Y6MnAs2 in P-62m, (10-10) surface, 6.7 Å film / hybrid DFT (HSE06) / work function φ 2.99 eV